DFT results

formula; symmetry; system; method; remark; result
Mo2PtNi; Pmm2; fixed Mo2PtAg cell; r²SCAN; -; intrinsic resistivity at 300 K 32.8 μΩ-cm
MgHfPtZn; F-43m; (001) in-plane biaxial strain of +0.75%; r²SCAN; -; frequency of the lowest Γ-point optical mode (negative values denote imaginary frequencies) 93.17 cm⁻¹
GaAlB2N4; Pm; (010) in-plane biaxial strain of +1.5%; LDA; -; mean atomic volume 8.2 Å^3/atom
Ba2CdBi2; Cmc21; -; HSE12s; -; mean atomic volume 40.3 Å^3/atom
MnNi2Al; Fm-3m; -; HISS; -; mean atomic volume 12.5 Å^3/atom
stannite-type Cu2ZnGeS4; -; -; HSE06; -; mean atomic volume 18.9 Å^3/atom
Cd2Zn2S3Te; R3m; -; optB88-vdW; -; computed bandgap 0.00 eV
ZrCu4Al; F-43m; -; HSEsol; -; computed bandgap 0.00 eV
Cd2GeSiN4; I-4; -; r²SCAN; without LO-TO splitting; highest Γ-point phonon frequency 857 cm⁻¹
Zr2MnTi3Nb3Au3; Cmm2; -; r²SCAN; -; E_f -0.24 eV atom⁻¹
NbVO5; P4/nmm; -; B1WC; -; computed bandgap 3.07 eV
Na2GeN2; I4/mmm; (100) in-plane biaxial strain of +1.5%; HSE06; -; "c-axis length 12.68 Å; theoretical density 2.877 g/cm^3; average distance from each atom to its closest neighbor 2.000 Å; shortest Ge nearest-neighbour distance 1.687 Å; maximum first-shell Ge–neighbour separation r_max 1.687 Å; strain along the (100) plane normal -0.584 %"
Co2Pt8ZnCd; I4/mmm; P = 10 GPa; MACE-MPA-0 (machine-learned potential); -; mean atomic volume 14.4 Å^3/atom
La3AsP; C2/m; -; HSE06; -; E_f -1.42 eV atom⁻¹
RbMgAs; P4/nmm; -; PET-OMat-S (machine-learned potential); -; incompressibility 22 GPa
TiTa2Cr; P4/mmm; -; r²SCAN; -; "density of states within about 0.2 eV of the Fermi energy 1.421 states/eV per atom; average v_F 3.451 10⁵ m/s"
Ba3Ti2O7; I4/mmm; -; rigid-ion Morse (force field); -; "G_H 53.40 GPa; Young's modulus (Voigt–Reuss–Hill average) 139.7 GPa; C11 174.5 GPa; C12 92.12 GPa; C13 90.87 GPa; C33 196.3 GPa"
CsBeBrCl2; Cc; +2.4% uniaxial strain parallel to [100]; r2SCANh; -; computed direct band gap 6.487 eV
CdIn2GeSb2As2; Fmm2; -; SG4; -; E_f 0.01 eV atom⁻¹
SrAl2S4; I422; -1.6% biaxial strain in the (110) plane; r2SCAN+D3(BJ); -; "frequency of the lowest Γ-point optical mode (negative values denote imaginary frequencies) 62.57 cm⁻¹; orientationally averaged electronic relative permittivity ε_r,∞ 4.352; n_avg (long-wavelength limit, mean over directions) 2.086"
InAlO3; R-3; -; PBEsol; -; "frequency of the lowest Γ-point optical mode (negative values denote imaginary frequencies) 142.7 cm⁻¹; orientationally averaged electronic relative permittivity ε_r,∞ 4.179; orientation-averaged phonon thermal conductivity at 300 K 12.40 W/m·K; lattice thermal conductivity perpendicular to the c axis at 300 K 11.91 W/m·K; lattice contribution to the c-axis thermal conductivity at 300 K 13.37 W/m·K; directionally averaged lattice thermal conductivity at 300 K without isotope scattering 12.41 W/m·K"
KGeP; P3m1; -; PBEsol; -; electron effective mass 0.26 m0
Ba2AlO3Br; P4/nmm; -; GAM; -; "orientationally averaged electronic relative permittivity ε_r,∞ 3.808; n_avg (long-wavelength limit, mean over directions) 1.951; Δn (n_e − n_o) -0.029"
TaNbAsN; Pc; -; PET-OMAD-S (machine-learned potential); -; frequency of the lowest Γ-point optical mode (negative values denote imaginary frequencies) 117.5 cm⁻¹